Calculated properties

Q: What does optB86b-vdW on r2SCAN geometries give for W impurity in Nb₄N₃ (space group I4/mmm, #139) (chemical-potential range limited by precipitation of the pure elements or by vacancies forming spontaneously, without other compounds as competing phases) (remark: the same calculation in r2SCAN missed its lab check)?
A: The equilibrium activation energy of diffusion by Nb vacancies, from its most stable site (Nb-rich) is 5.57 eV and the equilibrium activation energy of diffusion by Nb vacancies, from its most stable site (N-rich) is 3.56 eV.

Q: What does optB86b-vdW on r2SCAN geometries give for Cu impurity in niobium nitride (space group P-6m2, #187) (chemical-potential range limited by precipitation of the pure elements or by vacancies forming spontaneously, without other compounds as competing phases) (remark: the same calculation in r2SCAN missed its lab check)?
A: The equilibrium activation energy of diffusion by Nb vacancies, from its most stable site (Nb-rich) is 5.66 eV, the equilibrium activation energy of diffusion by N vacancies, from its most stable site (Nb-rich) is 5.38 eV, the equilibrium activation energy of diffusion by Nb vacancies, from its most stable site (N-rich) is 2.98 eV and the equilibrium activation energy of diffusion by N vacancies, from its most stable site (N-rich) is 13.39 eV.